At the r2SCAN+rVV10 level, a C atom (in C6H16NSi; bonded to 3 H and C; one of 2 alike) of the adsorbed product of the step O-H* + SiMe3(NEt2) → O-SiMe2(NEt2)* + CH4 on SiO2(101) (α-cristobalite, single SiOH: 4.9 nm⁻²) (adsorbed at a surface density of 0.61 × 10¹⁴ per cm²) (remark: the product may have lower forms) shows a bond length C-H of 1.09 Å, a bond length C-C of 1.52 Å and a height above the adsorbate-free surface's top heavy atom of 1.7 Å.